Computed values

cinnabar-type HgSe, temperature: 300
functional: r²SCAN+rVV10
κ$_L$ along the highest-κ direction at room temperature (r2SCAN, BTE): 0.78 W/m-K
average LTC at room temperature excluding isotope scattering, from r2SCAN Boltzmann transport calculations: 0.63 W/m-K
four-phonon contribution to the total scattering rate of heat-carrying phonons at room temperature (BTE, r2SCAN): 27.0 %
κ-weighted median phonon MFP (r2SCAN, BTE, 300 K): 11.0 nm
κ$_{ph}$,a (300 K, r2SCAN BTE): 0.54 W/m-K
lattice thermal cond. κ$_{latt}$ ∥ b (T = 300 K, r2SCAN, Boltzmann eq.): 0.54 W/m-K
experiment: HgSe (F-43m): thermal conductivity = 0.01 W/(cm K) (300 K, lattice part)